Relaxed structures from a DFT study of SiH3Cl adsorbed on Si-terminated CoSi2(111) precovered with 9.9 Cl per nm²

They can include metastable forms and reference structures, such as a clean host or a free molecule. Learned potentials proposed many of the starting structures, and made any amorphous part.

A slab (Cl12Co36H3Si73), relaxed in rev-vdW-DF2 with the first 54 atoms held:
124
Lattice="11.3475 0 0 -5.6737 9.8272 0 0 0 32.5" pbc="T T F"
Si 0 2.184 6
Si 3.783 2.184 6
Si 7.565 2.184 6
Si -1.891 5.46 6
Si 1.891 5.46 6
Si 5.674 5.46 6
Si -3.782 8.735 6
Si 0 8.735 6
Si 3.783 8.735 6
Co 1.891 1.092 6.772
Co 5.674 1.092 6.772
Co 9.456 1.092 6.772
Co 0 4.368 6.772
Co 3.783 4.368 6.772
Co 7.565 4.368 6.772
Co -1.891 7.643 6.772
Co 1.891 7.643 6.772
Co 5.674 7.643 6.772
Si 0 0 7.544
Si 3.783 0 7.544
Si 7.565 0 7.544
Si -1.891 3.276 7.544
Si 1.891 3.276 7.544
Si 5.674 3.276 7.544
Si -3.783 6.552 7.544
Si 0 6.552 7.544
Si 3.783 6.552 7.544
Si 1.891 1.092 9.088
Si 5.674 1.092 9.088
Si 9.456 1.092 9.088
Si 0 4.368 9.088
Si 3.783 4.368 9.088
Si 7.565 4.368 9.088
Si -1.891 7.643 9.088
Si 1.891 7.643 9.088
Si 5.674 7.643 9.088
Co 0 0 9.861
Co 3.783 0 9.861
Co 7.565 0 9.861
Co -1.891 3.276 9.861
Co 1.891 3.276 9.861
Co 5.674 3.276 9.861
Co -3.783 6.552 9.861
Co 0 6.552 9.861
Co 3.783 6.552 9.861
Si 0 2.184 10.633
Si 3.783 2.184 10.633
Si 7.565 2.184 10.633
Si -1.891 5.46 10.633
Si 1.891 5.46 10.633
Si 5.674 5.46 10.633
Si -3.782 8.735 10.633
Si 0 8.735 10.633
Si 3.783 8.735 10.633
Si 5.665 3.248 12.131
Si -1.881 3.262 12.141
Si 1.86 3.268 12.148
Si 3.767 6.534 12.137
Si 7.581 6.517 12.13
Si -1.889 9.798 12.133
Si 1.879 9.798 12.147
Si 5.67 9.806 12.135
Si -0.012 6.543 12.153
Co -0.036 2.157 13.035
Co 3.749 2.156 13.002
Co 7.552 2.153 12.999
Co -1.893 5.431 13.05
Co 5.649 5.418 12.991
Co 1.854 5.46 12.999
Co -3.785 8.689 13.007
Co 3.757 8.695 12.996
Co -0.012 8.731 13.063
Si 1.869 1.06 13.492
Si 9.448 1.054 13.545
Si 7.561 4.348 13.514
Si 3.745 4.364 13.504
Si 5.682 7.608 13.498
Si 5.655 1.116 13.568
Si 0.014 4.347 13.637
Si -1.878 7.621 13.572
Si 1.89 7.633 13.622
Si 8.282 2.535 15.207
Si 4.47 2.621 15.233
Si 6.39 5.861 15.228
Si 4.522 9.029 15.18
Si 0.772 9.24 15.211
Si 0.661 2.523 15.318
Si -1.161 5.885 15.313
Si 2.503 5.877 15.307
Si -3.039 9.107 15.254
Co 2.61 1.492 15.523
Co 4.46 4.825 15.547
Co 8.3 4.746 15.586
Co 6.434 8.029 15.596
Co 10.162 1.363 15.679
Co 6.331 1.596 15.728
Co -1.076 8.095 15.68
Co 0.664 4.654 15.838
Co 2.593 8.089 15.814
Si 0.785 0.353 16.596
Si 4.395 0.435 16.585
Si -1.32 3.537 16.629
Si 2.67 3.611 16.575
Si 6.343 3.841 16.58
Si -3.036 6.949 16.616
Si 4.52 6.915 16.619
Si 8.906 0.113 17.182
Si 0.748 7.637 17.186
Cl 7.187 1.234 17.79
Cl 0.612 5.603 17.897
Cl 1.067 0.476 18.628
Cl 4.236 0.582 18.632
Cl 2.801 3.527 18.634
Cl 6.302 3.99 18.644
Cl -1.469 3.381 18.693
Cl 4.503 6.674 18.668
Cl -2.988 6.928 18.684
Cl 0.783 8.258 19.186
Cl 3.785 9.701 19.163
H -0.485 5.519 21.007
H 1.962 5.538 21.029
Cl 0.752 2.985 21.705
Si 0.736 5.058 21.72
H 0.72 5.511 23.136

A slab (Cl12Co36H3Si73), relaxed in rev-vdW-DF2 with the first 54 atoms held:
124
Lattice="11.3475 0 0 -5.6737 9.8272 0 0 0 32.5" pbc="T T F"
Si 0 2.184 6
Si 3.783 2.184 6
Si 7.565 2.184 6
Si -1.891 5.46 6
Si 1.891 5.46 6
Si 5.674 5.46 6
Si -3.782 8.735 6
Si 0 8.735 6
Si 3.783 8.735 6
Co 1.891 1.092 6.772
Co 5.674 1.092 6.772
Co 9.456 1.092 6.772
Co 0 4.368 6.772
Co 3.783 4.368 6.772
Co 7.565 4.368 6.772
Co -1.891 7.643 6.772
Co 1.891 7.643 6.772
Co 5.674 7.643 6.772
Si 0 0 7.544
Si 3.783 0 7.544
Si 7.565 0 7.544
Si -1.891 3.276 7.544
Si 1.891 3.276 7.544
Si 5.674 3.276 7.544
Si -3.783 6.552 7.544
Si 0 6.552 7.544
Si 3.783 6.552 7.544
Si 1.891 1.092 9.088
Si 5.674 1.092 9.088
Si 9.456 1.092 9.088
Si 0 4.368 9.088
Si 3.783 4.368 9.088
Si 7.565 4.368 9.088
Si -1.891 7.643 9.088
Si 1.891 7.643 9.088
Si 5.674 7.643 9.088
Co 0 0 9.861
Co 3.783 0 9.861
Co 7.565 0 9.861
Co -1.891 3.276 9.861
Co 1.891 3.276 9.861
Co 5.674 3.276 9.861
Co -3.783 6.552 9.861
Co 0 6.552 9.861
Co 3.783 6.552 9.861
Si 0 2.184 10.633
Si 3.783 2.184 10.633
Si 7.565 2.184 10.633
Si -1.891 5.46 10.633
Si 1.891 5.46 10.633
Si 5.674 5.46 10.633
Si -3.782 8.735 10.633
Si 0 8.735 10.633
Si 3.783 8.735 10.633
Si 5.665 3.247 12.131
Si -1.881 3.262 12.141
Si 1.86 3.268 12.148
Si 3.767 6.534 12.137
Si 7.581 6.517 12.129
Si -1.888 9.798 12.133
Si 1.879 9.798 12.147
Si 5.67 9.806 12.135
Si -0.011 6.543 12.153
Co -0.036 2.157 13.035
Co 3.749 2.156 13.003
Co 7.552 2.153 12.999
Co -1.893 5.431 13.049
Co 5.649 5.418 12.991
Co 1.854 5.46 13.001
Co -3.784 8.689 13.007
Co 3.757 8.695 12.996
Co -0.012 8.731 13.064
Si 1.869 1.06 13.492
Si 9.448 1.055 13.545
Si 7.561 4.348 13.514
Si 3.745 4.364 13.504
Si 5.682 7.608 13.497
Si 5.656 1.115 13.569
Si 0.013 4.347 13.636
Si -1.878 7.621 13.572
Si 1.89 7.634 13.623
Si 8.282 2.535 15.207
Si 4.471 2.621 15.233
Si 6.391 5.862 15.227
Si 4.522 9.029 15.179
Si 0.772 9.239 15.214
Si 0.661 2.524 15.318
Si -1.161 5.885 15.314
Si 2.504 5.878 15.308
Si -3.038 9.108 15.254
Co 2.61 1.493 15.523
Co 4.461 4.825 15.547
Co 8.3 4.746 15.585
Co 6.435 8.029 15.594
Co 10.162 1.364 15.68
Co 6.331 1.595 15.729
Co -1.077 8.095 15.68
Co 0.665 4.656 15.836
Co 2.595 8.09 15.815
Si 0.784 0.353 16.591
Si 4.395 0.435 16.586
Si -1.32 3.54 16.627
Si 2.671 3.612 16.574
Si 6.343 3.841 16.58
Si -3.036 6.949 16.615
Si 4.522 6.916 16.619
Si 8.906 0.115 17.182
Si 0.749 7.635 17.191
Cl 7.186 1.234 17.791
Cl 0.615 5.603 17.897
Cl 1.071 0.463 18.628
Cl 4.238 0.584 18.635
Cl 2.807 3.538 18.633
Cl 6.302 3.991 18.644
Cl -1.477 3.394 18.691
Cl 4.507 6.679 18.667
Cl -2.988 6.927 18.683
Cl 0.784 8.252 19.188
Cl 3.783 9.703 19.165
H -0.378 2.086 21.367
H 2.063 2.206 21.411
Cl 0.711 4.779 21.51
Si 0.802 2.761 21.97
H 0.784 2.625 23.449

A slab (Cl12Co36H3Si73), relaxed in rev-vdW-DF2 with the first 54 atoms held:
124
Lattice="11.3475 0 0 -5.6737 9.8272 0 0 0 32.5" pbc="T T F"
Si 0 2.184 6
Si 3.783 2.184 6
Si 7.565 2.184 6
Si -1.891 5.46 6
Si 1.891 5.46 6
Si 5.674 5.46 6
Si -3.782 8.735 6
Si 0 8.735 6
Si 3.783 8.735 6
Co 1.891 1.092 6.772
Co 5.674 1.092 6.772
Co 9.456 1.092 6.772
Co 0 4.368 6.772
Co 3.783 4.368 6.772
Co 7.565 4.368 6.772
Co -1.891 7.643 6.772
Co 1.891 7.643 6.772
Co 5.674 7.643 6.772
Si 0 0 7.544
Si 3.783 0 7.544
Si 7.565 0 7.544
Si -1.891 3.276 7.544
Si 1.891 3.276 7.544
Si 5.674 3.276 7.544
Si -3.783 6.552 7.544
Si 0 6.552 7.544
Si 3.783 6.552 7.544
Si 1.891 1.092 9.088
Si 5.674 1.092 9.088
Si 9.456 1.092 9.088
Si 0 4.368 9.088
Si 3.783 4.368 9.088
Si 7.565 4.368 9.088
Si -1.891 7.643 9.088
Si 1.891 7.643 9.088
Si 5.674 7.643 9.088
Co 0 0 9.861
Co 3.783 0 9.861
Co 7.565 0 9.861
Co -1.891 3.276 9.861
Co 1.891 3.276 9.861
Co 5.674 3.276 9.861
Co -3.783 6.552 9.861
Co 0 6.552 9.861
Co 3.783 6.552 9.861
Si 0 2.184 10.633
Si 3.783 2.184 10.633
Si 7.565 2.184 10.633
Si -1.891 5.46 10.633
Si 1.891 5.46 10.633
Si 5.674 5.46 10.633
Si -3.782 8.735 10.633
Si 0 8.735 10.633
Si 3.783 8.735 10.633
Si 5.664 3.247 12.131
Si -1.881 3.262 12.141
Si 1.86 3.268 12.149
Si 3.768 6.535 12.136
Si 7.581 6.517 12.13
Si -1.889 9.798 12.133
Si 1.879 9.798 12.147
Si 5.67 9.806 12.136
Si -0.012 6.543 12.154
Co -0.036 2.158 13.036
Co 3.749 2.155 13.003
Co 7.552 2.153 12.999
Co 5.649 5.418 12.991
Co 1.854 5.461 12.998
Co -3.785 8.689 13.007
Co 3.757 8.696 12.996
Co -1.893 5.431 13.05
Co -0.013 8.731 13.063
Si 1.869 1.06 13.493
Si 9.448 1.055 13.545
Si 7.561 4.348 13.515
Si 3.744 4.364 13.504
Si 5.681 7.608 13.497
Si 5.656 1.116 13.569
Si 0.015 4.348 13.64
Si -1.878 7.621 13.572
Si 1.889 7.633 13.62
Si 8.282 2.536 15.208
Si 4.47 2.62 15.234
Si 6.389 5.86 15.226
Si 4.521 9.031 15.178
Si 0.77 9.24 15.212
Si 0.661 2.525 15.319
Si -1.161 5.884 15.315
Si 2.502 5.877 15.307
Si -3.039 9.108 15.254
Co 2.609 1.492 15.524
Co 4.459 4.823 15.546
Co 8.299 4.745 15.588
Co 6.433 8.028 15.594
Co 10.162 1.365 15.679
Co 6.331 1.596 15.729
Co -1.077 8.095 15.68
Co 0.663 4.655 15.842
Co 2.592 8.091 15.809
Si 0.783 0.352 16.592
Si 4.395 0.434 16.586
Si -1.321 3.538 16.634
Si 2.67 3.611 16.581
Si 6.342 3.841 16.581
Si -3.038 6.949 16.612
Si 4.519 6.916 16.608
Si 8.906 0.114 17.18
Si 0.75 7.638 17.191
Cl 7.188 1.236 17.792
Cl 0.614 5.606 17.902
Cl 1.069 0.466 18.626
Cl 4.238 0.58 18.634
Cl 2.799 3.531 18.642
Cl 6.299 3.995 18.645
Cl -1.472 3.387 18.7
Cl 4.47 6.663 18.653
Cl -2.993 6.93 18.682
Cl 0.791 8.257 19.187
Cl 3.786 9.689 19.158
H 6.384 8.414 21.108
H 6.401 5.983 21.373
Si 5.981 7.276 21.975
Cl 3.915 7.279 22.139
H 6.551 7.426 23.339

A slab (Cl12Co36H3Si73), relaxed in rev-vdW-DF2 with the first 54 atoms held:
124
Lattice="11.3475 0 0 -5.6737 9.8272 0 0 0 32.5" pbc="T T F"
Si 0 2.184 6
Si 3.783 2.184 6
Si 7.565 2.184 6
Si -1.891 5.46 6
Si 1.891 5.46 6
Si 5.674 5.46 6
Si -3.782 8.735 6
Si 0 8.735 6
Si 3.783 8.735 6
Co 1.891 1.092 6.772
Co 5.674 1.092 6.772
Co 9.456 1.092 6.772
Co 0 4.368 6.772
Co 3.783 4.368 6.772
Co 7.565 4.368 6.772
Co -1.891 7.643 6.772
Co 1.891 7.643 6.772
Co 5.674 7.643 6.772
Si 0 0 7.544
Si 3.783 0 7.544
Si 7.565 0 7.544
Si -1.891 3.276 7.544
Si 1.891 3.276 7.544
Si 5.674 3.276 7.544
Si -3.783 6.552 7.544
Si 0 6.552 7.544
Si 3.783 6.552 7.544
Si 1.891 1.092 9.088
Si 5.674 1.092 9.088
Si 9.456 1.092 9.088
Si 0 4.368 9.088
Si 3.783 4.368 9.088
Si 7.565 4.368 9.088
Si -1.891 7.643 9.088
Si 1.891 7.643 9.088
Si 5.674 7.643 9.088
Co 0 0 9.861
Co 3.783 0 9.861
Co 7.565 0 9.861
Co -1.891 3.276 9.861
Co 1.891 3.276 9.861
Co 5.674 3.276 9.861
Co -3.783 6.552 9.861
Co 0 6.552 9.861
Co 3.783 6.552 9.861
Si 0 2.184 10.633
Si 3.783 2.184 10.633
Si 7.565 2.184 10.633
Si -1.891 5.46 10.633
Si 1.891 5.46 10.633
Si 5.674 5.46 10.633
Si -3.782 8.735 10.633
Si 0 8.735 10.633
Si 3.783 8.735 10.633
Si 5.664 3.248 12.131
Si -1.881 3.262 12.141
Si 1.86 3.268 12.148
Si 3.767 6.534 12.137
Si 7.581 6.517 12.13
Si -1.889 9.798 12.133
Si 1.879 9.798 12.147
Si 5.67 9.806 12.135
Si -0.012 6.543 12.153
Co -0.036 2.157 13.035
Co 3.749 2.156 13.002
Co 7.552 2.153 12.999
Co -1.893 5.431 13.049
Co 5.649 5.418 12.991
Co 1.854 5.46 12.999
Co -3.785 8.689 13.007
Co 3.757 8.695 12.996
Co -0.012 8.731 13.063
Si 1.869 1.06 13.492
Si 9.448 1.054 13.544
Si 7.56 4.348 13.514
Si 3.744 4.364 13.504
Si 5.682 7.608 13.498
Si 5.655 1.115 13.568
Si 0.014 4.347 13.637
Si -1.878 7.621 13.572
Si 1.89 7.633 13.622
Si 8.282 2.535 15.207
Si 4.47 2.621 15.233
Si 6.39 5.861 15.228
Si 4.521 9.028 15.18
Si 0.771 9.24 15.211
Si 0.66 2.523 15.318
Si -1.162 5.885 15.313
Si 2.502 5.877 15.307
Si -3.039 9.107 15.254
Co 2.61 1.492 15.523
Co 4.46 4.825 15.548
Co 8.299 4.746 15.586
Co 6.434 8.029 15.596
Co 10.161 1.362 15.679
Co 6.331 1.596 15.728
Co -1.077 8.095 15.68
Co 0.663 4.654 15.838
Co 2.593 8.089 15.815
Si 0.784 0.353 16.596
Si 4.395 0.434 16.585
Si -1.321 3.537 16.628
Si 2.67 3.611 16.576
Si 6.342 3.841 16.58
Si -3.037 6.948 16.616
Si 4.52 6.915 16.619
Si 8.906 0.113 17.183
Si 0.747 7.637 17.186
Cl 7.186 1.234 17.79
Cl 0.612 5.603 17.897
Cl 1.067 0.475 18.628
Cl 4.235 0.582 18.632
Cl 2.799 3.527 18.634
Cl 6.301 3.99 18.644
Cl -1.471 3.381 18.692
Cl 4.502 6.674 18.668
Cl -2.989 6.928 18.684
Cl 0.783 8.258 19.186
Cl 3.784 9.701 19.163
H -0.511 5.519 21.006
H 1.935 5.528 21.033
Cl 0.713 2.978 21.697
Si 0.706 5.051 21.72
H 0.689 5.499 23.137

A slab (Cl12Co36H3Si73), relaxed in rev-vdW-DF2 with the first 54 atoms held:
124
Lattice="11.3475 0 0 -5.6737 9.8272 0 0 0 32.5" pbc="T T F"
Si 0 2.184 6
Si 3.783 2.184 6
Si 7.565 2.184 6
Si -1.891 5.46 6
Si 1.891 5.46 6
Si 5.674 5.46 6
Si -3.782 8.735 6
Si 0 8.735 6
Si 3.783 8.735 6
Co 1.891 1.092 6.772
Co 5.674 1.092 6.772
Co 9.456 1.092 6.772
Co 0 4.368 6.772
Co 3.783 4.368 6.772
Co 7.565 4.368 6.772
Co -1.891 7.643 6.772
Co 1.891 7.643 6.772
Co 5.674 7.643 6.772
Si 0 0 7.544
Si 3.783 0 7.544
Si 7.565 0 7.544
Si -1.891 3.276 7.544
Si 1.891 3.276 7.544
Si 5.674 3.276 7.544
Si -3.783 6.552 7.544
Si 0 6.552 7.544
Si 3.783 6.552 7.544
Si 1.891 1.092 9.088
Si 5.674 1.092 9.088
Si 9.456 1.092 9.088
Si 0 4.368 9.088
Si 3.783 4.368 9.088
Si 7.565 4.368 9.088
Si -1.891 7.643 9.088
Si 1.891 7.643 9.088
Si 5.674 7.643 9.088
Co 0 0 9.861
Co 3.783 0 9.861
Co 7.565 0 9.861
Co -1.891 3.276 9.861
Co 1.891 3.276 9.861
Co 5.674 3.276 9.861
Co -3.783 6.552 9.861
Co 0 6.552 9.861
Co 3.783 6.552 9.861
Si 0 2.184 10.633
Si 3.783 2.184 10.633
Si 7.565 2.184 10.633
Si -1.891 5.46 10.633
Si 1.891 5.46 10.633
Si 5.674 5.46 10.633
Si -3.782 8.735 10.633
Si 0 8.735 10.633
Si 3.783 8.735 10.633
Si 5.664 3.247 12.132
Si -1.882 3.262 12.141
Si 1.859 3.268 12.149
Si 3.767 6.535 12.137
Si 7.581 6.516 12.13
Si -1.889 9.798 12.133
Si 1.879 9.798 12.147
Si 5.67 9.806 12.135
Si -0.012 6.543 12.154
Co -0.036 2.158 13.036
Co 3.748 2.156 13.002
Co 7.552 2.153 12.999
Co 5.649 5.417 12.991
Co 1.854 5.461 12.998
Co -3.785 8.688 13.006
Co 3.757 8.696 12.995
Co -1.893 5.431 13.05
Co -0.013 8.73 13.063
Si 1.868 1.06 13.492
Si 9.448 1.055 13.546
Si 7.561 4.347 13.515
Si 3.744 4.365 13.505
Si 5.681 7.608 13.495
Si 5.655 1.115 13.568
Si 0.015 4.349 13.64
Si -1.878 7.62 13.572
Si 1.89 7.634 13.623
Si 8.282 2.535 15.209
Si 4.468 2.621 15.233
Si 6.388 5.859 15.227
Si 4.52 9.027 15.179
Si 0.771 9.239 15.212
Si 0.658 2.525 15.319
Si -1.164 5.884 15.315
Si 2.499 5.877 15.309
Si -3.039 9.107 15.252
Co 2.607 1.493 15.523
Co 4.457 4.824 15.55
Co 8.298 4.744 15.59
Co 6.434 8.027 15.589
Co 10.16 1.362 15.681
Co 6.33 1.596 15.727
Co -1.077 8.095 15.678
Co 0.66 4.655 15.844
Co 2.592 8.089 15.817
Si 0.782 0.35 16.586
Si 4.394 0.435 16.581
Si -1.322 3.536 16.635
Si 2.666 3.611 16.576
Si 6.34 3.84 16.582
Si -3.039 6.949 16.616
Si 4.521 6.915 16.618
Si 8.905 0.112 17.185
Si 0.746 7.639 17.193
Cl 7.184 1.233 17.789
Cl 0.609 5.606 17.904
Cl 1.067 0.431 18.62
Cl 4.235 0.579 18.627
Cl 2.796 3.531 18.639
Cl 6.296 3.986 18.647
Cl -1.468 3.383 18.703
Cl 4.52 6.684 18.667
Cl -2.995 6.936 18.682
Cl 0.776 8.259 19.19
Cl 3.778 9.704 19.169
H 1.285 2.114 21.4
H 3.725 2.243 21.496
Cl -3.042 9.399 21.814
Si 2.509 1.622 22.086
H 2.439 1.894 23.545
